Simulation summary

According to r2SCAN meta-GGA, Al2Ge2O7 (C2/m) has a hole effective mass at 14° from [10−1] of 1.6 m_e, a m_h* (∥ b) of 2.4 m_e and a hole effective mass at 2° from [101] of 15 m_e. At the r²SCAN+rVV10 level, Ca3Al2Sb4 (C2/c) shows a hole effective mass at 9 degrees from the direction perpendicular to the ab plane of 0.15 m_e, a m_h* (∥ b) of 0.38 m_e and a hole effective mass m_h* at 9° from [100] of 0.48 m_e. According to r2SCAN meta-GGA, GaPSeS3 (P1) has a hole effective mass at 14° from [1−11] of 0.64 m_e, a hole effective mass at 17° from [1−1−1] of 1.1 m_e and a hole effective mass at 23° from [110] of 1.8 m_e. At the r2SCAN meta-GGA level, NiCu2PS4 (I-4) shows a valence-band hole effective mass within the ab plane of 0.73 m_e and a m_h* (∥ c) of 0.79 m_e. According to r²SCAN+U, InAu2CoO6 (C2/c) has a m_h* (∥ b) of 0.91 m_e, a m* of holes at 12° from the c-axis of 6.5 m_e and a hole effective mass at 12° from the normal to the bc plane of 18 m_e. At the r²SCAN+rVV10 level, HgK2BrCl3 (R-3m) shows a valence-band hole effective mass within the ab plane of 3.1 m_e and a m_h* (∥ c) of 8.5 m_e. According to r²SCAN+rVV10, Np3LiRb2S8 (P1) has a hole effective mass at 17° from the normal to the bc plane of 2.9 m_e and a m_h* (5° from b) of 3.8 m_e. At the r²SCAN+U+rVV10 level, KMnICl2 (P21/m) shows a hole effective mass at 13° from the normal to the bc plane of 3.0 m_e, a m* of holes at 13° from the c-axis of 7.1 m_e and a m_h* (∥ b) of 8.5 m_e. According to r2SCAN meta-GGA, NpBa2LiO6 (C2/m) has a m_h* (∥ b) of 3.2 m_e, a hole effective mass m_h* at 8° from [100] of 4.0 m_e and a hole effective mass at 8 degrees from the direction perpendicular to the ab plane of 4.3 m_e. According to r²SCAN+rVV10, ZnHgCl2 (I4/mcm) has a valence-band hole effective mass within the ab plane of 2.0 m_e and a m_h* (∥ c) of 0.050 m_e. According to r²SCAN+rVV10, PuNpLi2Br8 (P-1) has a m* of holes at 6° from the c-axis of 7.3 m_e and a hole effective mass at 13° from [110] of 14 m_e. At the r2SCAN meta-GGA level, KZn(HSO4)(SO4)·2H2O (P1) shows a hole effective mass m_h* at 2° from [100] of 7.2 m_e and a hole effective mass at 17° from [011] of 18 m_e. At the r2SCAN meta-GGA level, sodium orthogermanate (P-1) shows a hole effective mass at 16° from [11−1] of 12 m_e, a hole effective mass at 4° from [101] of 18 m_e and a hole effective mass at 29° from [1−10] of 27 m_e. According to r2SCAN meta-GGA, V4Li3NaO12 (C2) has a hole effective mass at 4° from the normal to the bc plane of 3.4 m_e, a m_h* (∥ b) of 4.0 m_e and a m* of holes at 4° from the c-axis of 29 m_e. According to r2SCAN meta-GGA, CaAu2(SO4)4 (C2/m) has a m_h* (∥ b) of 4.6 m_e and a hole effective mass m_h* at 9° from [100] of 45 m_e. According to r2SCAN meta-GGA, Mg2Na3P5O16 (P2/c) has a hole effective mass along [100] of 3.1 m_e.